Simulation summary

| Formula | Symmetry | Case | Theory | Remark | Result |
|---|---|---|---|---|---|
| silver dicyanamide | Pnma | - | DFT-r2SCAN | doubtful | CBM effective mass 0.72 mₑ |
| Sc5SeS4 | Immm | - | DFT-PBEsol | - | θD from elastic constants 470.4 K |
| rocksalt tin telluride | Fm-3m | uniaxial strain ∥ [111]: +1.5% | vdW-DF-cx | - | ΔE vs. the undeformed cell 0.693 meV/atom; uniaxial stress σ (positive in tension) 0.505 GPa |
| MgY2Zn2Cd2 | P-1 | ordered P-1 structure with 43% unlike-atom pairs | SG4 | doubtful: it includes the strain energy of another functional's geometry | energy relative to the C2/m ordering 17.59 meV/atom |
| barium rhodate | P6_3/mmc | - | DFT-HSE06 | - | ΔEf -1.7 eV per atom |
| La2LuAg | I4/mmm | - | DFT-PBEsol | - | cell volume per atom 28 A^3/atom |
| BaNiSe2O8 | R-3 | - | SevenNet-0 (machine-learned potential) | - | elastic stiffness coefficient c44 23.37 GPa; νH 0.285; vL (polycrystal) 4.127 km/s; aggregate shear-wave velocity VS 2.264 km/s; θD from elastic constants 309.5 K |
| SnZn5Te6 | P3m1 | - | DFT-r2SCAN | - | CBM effective mass 0.69 mₑ |
| CdMn2GeO6 | R3 | - | DFT-PBEsol | doubtful | CBM effective mass 1.09 mₑ |
| Bi4STe5 | Cm | [010], [001] shear strain component = +1.5% | MACE-MPA-0+D3(BJ) (machine-learned potential) | - | ΔE vs. the undeformed cell 0.489 meV/atom; shear stress τ 0.320 GPa |
| Hf3TiFe2 | Amm2 | - | PBEsol+DMFT | - | largest long-lived d-shell local moment in the paramagnetic state 0.445 Bohr magnetons; largest equal-time local magnetic moment of any d shell 1.693 Bohr magnetons; mass enhancement m*/m 1.347 |
| TiTaIrNi5 | Pmm2 | biaxial ε∥ = -0.5%, (010) plane | DFT-HSE06 | - | theoretical electronic band gap 0.0 eV |
| Cs2Pb2STe2 | C2/m | - | AK13 | - | theoretical direct gap Eg,dir 2.256 eV |
| Hf2NbSn | Cmcm | - | DFT (LDA) | doubtful: it includes the strain energy of another functional's geometry | ΔEf -0.3 eV per atom |
| ZrHf2N | P4/nmm | - | PET-OMat-S (machine-learned potential) | - | elastic stiffness coefficient c44 84.53 GPa; νH 0.271; vL (polycrystal) 4.453 km/s; aggregate shear-wave velocity VS 2.497 km/s; θD from elastic constants 319.1 K |
| V4ZnC2As | P-6m2 | uniaxial strain ∥ [11-20]: +1.5% | DFT-r2SCAN | - | theoretical electronic band gap 0.0 eV |
| PbMgSeTe | P2/m | - | DFT-PBEsol | - | bulk modulus K 52 GPa |
| Mo2RhAl | P4/mmm | - | r²SCAN+rVV10 | - | DOS within ~0.2 eV of EF 0.556 states/eV per atom; average Fermi velocity 2.968 10⁵ m/s |
| Ca2RuIrO6 | C2/m | - | DFT-r2SCAN | doubtful: the run may have ended in a false, metastable or unconverged electronic or spin state | DOS within ~0.2 eV of EF 0.437 states/eV per atom; near-EF spin polarization -15.07 %; maximum spin magnetic moment on a single atom 1.408 Bohr magnetons |
| Cu4NiAl5 | P4/mmm | - | DFT-PBEsol | - | unit-cell parameter a 2.947 Å; lattice parameter c 14.53 Å; mass per unit volume 5.894 g cm⁻³; average nearest-neighbour interatomic distance 2.528 Å |
| C4H5N3O5 | P-1 | biaxial ε∥ = -1.2%, (001) plane | SOGGA | doubtful | CBM effective mass 4.92 mₑ |
| VPt4Si5 | P3m1 | biaxial ε∥ = +2.4%, (0001) plane | DFT-r2SCAN | - | strain perpendicular to the (0001) plane -1.426 % |
| CoNi3Se4 | P-43m | biaxial ε∥ = -1.5%, (110) plane | DFT-r2SCAN | - | cell volume per atom 18 A^3/atom |
| InAlB2P4 | P3m1 | biaxial ε∥ = -3%, (0001) plane | DFT-PBEsol | - | cell volume per atom 16 A^3/atom |